Calculated properties

monoclinic HfO2 (P21/c, No. 14), Ti–H defect pair (Ti_Hf–H_i), net spin 0 μB at charge -1 and 1 μB at charge -2, in a metastable form at charge -1 / HISS (remark: one charge is never the lowest (negative U); the pair isn't bound at some charges; such values missed their lab check) / emission FWHM at 0 K for electron capture in charge state -1: 0.63 eV
4H-SiC (P63mc), Al on C's site, on the quasi-cubic site of C, net spin 0 μB at charge +5 and 1 μB at charge +4 / HISS (remark: it has rearranged away from the named sites; an unsure charge correction; such values missed their lab check) / emission FWHM at 0 K for electron capture in charge state +5: 0.42 eV
2H-AlN, Co-for-Al substitution (Co_Al), net spin 3 μB at charge -1 and 2 μB at charge -2 / DD-r²SCAN (remark: such values missed their lab check) / 0 K emission peak width (FWHM) for capture of a VBM hole by the -2 charge state: 0.57 eV